DFT results

| Compound | System | Theory | Remark | Result |
|---|---|---|---|---|
| perovskite SrHfO$_{3}$ with 1 N and 1 F both substituting for O per 8 formula units | 0 K clamped monodomain response, lowest-energy atomic arrangement found, zero-stress geometry in P1, axes a$_{pc}$ ≤ b$_{pc}$ ≤ c$_{pc}$ | r2SCAN+rVV10 with PBEsol's Born charges and ε∞ | this method missed its lab check | smallest eigenvalue of the static dielectric tensor 24.4; median eigenvalue of the static permittivity tensor ε$_{s}$ 26.5; maximum principal static relative permittivity 29.2 |
| perovskite SrTiO3 with 1 Ca for Sr in 8 formula units | stress-free, space group P1, pseudocubic axes a ≤ b ≤ c, single domain at 0 K and fixed strain | PBEsol | the same calculation in r2SCAN+rVV10 missed its lab check; a very soft mode makes the permittivity uncertain along one axis; functionals disagree on whether it's polar; the cell is polar, so this may be a frozen ferroelectric's response; omits the quantum motion that keeps real SrTiO3 non-polar | smallest eigenvalue of the static dielectric tensor 150; median eigenvalue of the static permittivity tensor ε$_{s}$ 308; maximum principal static relative permittivity 800 |
| perovskite SrHfO$_{3}$ with 2 Al substituting for Hf and 1 O vacancy per 8 formula units | lowest arrangement found, stress-free, space group Amm2, pseudocubic axes a ≤ b ≤ c, single domain at 0 K and fixed strain | r2SCAN+rVV10 with PBEsol's Born charges and ε∞ | this method missed its lab check | smallest eigenvalue of the static dielectric tensor 20.3; median eigenvalue of the static permittivity tensor ε$_{s}$ 26.6; maximum principal static relative permittivity 27.6 |
| (Sc, W) co-doped anatase TiO$_{2}$ (2 Sc_Ti + 1 W_Ti in 8 f.u.) | T = 0 K, single domain, strain fixed at the zero-stress geometry, most favorable configuration found, SG Cm, ideal anatase cell axes, a ≤ b | LDA | the same calculation in r2SCAN+rVV10 missed its lab check; functionals disagree over twofold along one direction; functionals disagree on whether it's polar; the cell is polar, so this may be a frozen ferroelectric's response | smallest eigenvalue of the static dielectric tensor 20.4; median eigenvalue of the static permittivity tensor ε$_{s}$ 55.6; maximum principal static relative permittivity 81.5 |
| perovskite-type CaTiO$_{3}$ | (001) film biaxially strained by +1%, space group P21, axes a$_{pc}$ ≤ b$_{pc}$, single-domain state at 0 K, mechanically clamped | LDA | the same calculation in r2SCAN+rVV10 missed its lab check; a very soft mode makes the permittivity uncertain normal to the film; functionals disagree on how polar it is; the cell is polar, so this may be a frozen ferroelectric's response; its symmetry isn't settled; r2SCAN+rVV10 overestimates undoped CaTiO3's permittivity | smallest eigenvalue of the static dielectric tensor 124; median eigenvalue of the static permittivity tensor ε$_{s}$ 1770; lower bound on the highest principal static permittivity 2500 |
| (001) superlattice composed of the perovskites SrTiO$_{3}$ and BaZrO$_{3}$ | 3 and 1 cation planes in turn, stress-free, space group Pc, pseudocubic axes a ≤ b, single domain at 0 K and fixed strain | r2SCAN+rVV10 with PBEsol's Born charges and ε∞ | this method missed its lab check; the cell is polar, so this may be a frozen ferroelectric's response; omits the quantum motion that keeps real SrTiO3 non-polar | smallest eigenvalue of the static dielectric tensor 38.7; median eigenvalue of the static permittivity tensor ε$_{s}$ 63.3; maximum principal static relative permittivity 82.2 |
| TiO$_{2}$ in the rutile structure with Ti partially replaced by Al and Ta (1 and 1, respectively, in 8 formula units) | fully strained single-domain (110) epilayer on SnO$_{2}$, lowest-energy configuration sampled, SG P1, axes as in ideal rutile, a ≤ b, at 0 K and constant strain | PBEsol | the same calculation in r2SCAN+rVV10 missed its lab check; a very soft mode makes the permittivity uncertain normal to the film; functionals give different space groups; for one orientation of the dopants; the cell is polar, so this may be a frozen ferroelectric's response; undoped rutile TiO2 comes out much too soft | smallest eigenvalue of the static dielectric tensor 40.4; median eigenvalue of the static permittivity tensor ε$_{s}$ 77.0; maximum principal static relative permittivity 126 |
| anatase TiO$_{2}$:Zr (1 Zr_Ti per 8 f.u.) | (101) film at +2% biaxial strain, space group P1, the ideal anatase cell's axes, single domain at 0 K and fixed strain | r2SCAN+rVV10 with PBEsol's Born charges and ε∞ | this method missed its lab check; the cell is polar, so this may be a frozen ferroelectric's response | smallest eigenvalue of the static dielectric tensor 28.1; median eigenvalue of the static permittivity tensor ε$_{s}$ 61.9; maximum principal static relative permittivity 93.2 |
| rutile modification of TiO$_{2}$ | (110) film strained 25% of the way to the lattice of SnO2, space group Ima2, the ideal rutile cell's axes a ≤ b, single domain at 0 K and fixed strain | LDA | the same calculation in r2SCAN+rVV10 missed its lab check; functionals disagree on whether it's polar; the cell is polar, so this may be a frozen ferroelectric's response; its symmetry isn't settled; undoped rutile TiO2 comes out much too soft | smallest eigenvalue of the static dielectric tensor 142; median eigenvalue of the static permittivity tensor ε$_{s}$ 233; maximum principal static relative permittivity 1130 |
| perovskite CaTiO3 with 2 La for Ca and 2 Sc for Ti in 8 formula units | one quasi-random cell, stress-free, space group P1, pseudocubic axes a ≤ b ≤ c, single domain at 0 K and fixed strain | r2SCAN+rVV10 with PBEsol's Born charges and ε∞ | this method missed its lab check; the perovskite cell's tilts and polarity may come from its cation order; functionals disagree on how polar it is; the cell is polar, so this may be a frozen ferroelectric's response; r2SCAN+rVV10 overestimates undoped CaTiO3's permittivity | smallest eigenvalue of the static dielectric tensor 55.6; median eigenvalue of the static permittivity tensor ε$_{s}$ 80.6; maximum principal static relative permittivity 282 |
| rutile TiO2 with 2 Sc for Ti and 2 Cl for O in 8 formula units | lowest arrangement found, stress-free, space group Imma, the ideal rutile cell's axes a ≤ b, single domain at 0 K and fixed strain | r2SCAN+rVV10 with PBEsol's Born charges and ε∞ | this method missed its lab check; functionals disagree over twofold along one direction; undoped rutile TiO2 comes out much too soft | smallest eigenvalue of the static dielectric tensor 47.4; median eigenvalue of the static permittivity tensor ε$_{s}$ 69.0; maximum principal static relative permittivity 217 |
| perovskite BaTiO$_{3}$ with 1 Ti replaced by Y and 1 O by F in a supercell of 8 formula units | 0 K clamped monodomain response, lowest-energy atomic arrangement found, zero-stress geometry in P1, axes a$_{pc}$ ≤ b$_{pc}$ ≤ c$_{pc}$ | r2SCAN+rVV10 with PBEsol's Born charges and ε∞ | this method missed its lab check; the cell is polar, so this may be a frozen ferroelectric's response | smallest eigenvalue of the static dielectric tensor 27.1; median eigenvalue of the static permittivity tensor ε$_{s}$ 28.6; maximum principal static relative permittivity 36.1 |
| perovskite SrTiO$_{3}$ with 4 Sr replaced by La and 4 Ti by Al in a supercell of 8 formula units | one quasi-random cell, stress-free, space group Cc, pseudocubic axes a ≤ b ≤ c, single domain at 0 K and fixed strain | r2SCAN+rVV10 with PBEsol's Born charges and ε∞ | this method missed its lab check; omits the quantum motion that keeps real SrTiO3 non-polar | smallest eigenvalue of the static dielectric tensor 39.0; median eigenvalue of the static permittivity tensor ε$_{s}$ 40.5; maximum principal static relative permittivity 49.1 |
| anatase TiO$_{2}$ supercell of 8 formula units with 4 Ti replaced by Y and 2 O vacancies | most stable configuration found, cell and ions fully relaxed, C2/c symmetry, ideal anatase axes (a ≤ b), single-domain response at fixed strain, T = 0 K | r2SCAN+rVV10 with PBEsol's Born charges and ε∞ | this method missed its lab check; the anatase cell is probably only metastable; the anatase cell is partly reconstructed | smallest eigenvalue of the static dielectric tensor 10.8; median eigenvalue of the static permittivity tensor ε$_{s}$ 11.0; maximum principal static relative permittivity 17.5 |
| rutile-type TiO$_{2}$–HfO$_{2}$ superlattice with (100) interfaces | 5 and 1 cation planes in turn, stress-free, space group P2, the ideal rutile cell's axes, single domain at 0 K and fixed strain | r2SCAN+rVV10 with PBEsol's Born charges and ε∞ | this method missed its lab check; the rutile cell can't hold a distortion that may lower it; functionals disagree on whether it's polar; the cell is polar, so this may be a frozen ferroelectric's response; undoped rutile TiO2 comes out much too soft | smallest eigenvalue of the static dielectric tensor 101; median eigenvalue of the static permittivity tensor ε$_{s}$ 143; maximum principal static relative permittivity 465 |
| perovskite-type SrTiO$_{3}$ | (110) film at -2% biaxial strain, space group Imma, pseudocubic axes a ≤ b, single domain at 0 K and fixed strain | LDA | the same calculation in r2SCAN+rVV10 missed its lab check; functionals disagree over twofold along one direction; functionals disagree on whether it's polar; omits the quantum motion that keeps real SrTiO3 non-polar | smallest eigenvalue of the static dielectric tensor 101; median eigenvalue of the static permittivity tensor ε$_{s}$ 420; maximum principal static relative permittivity 431 |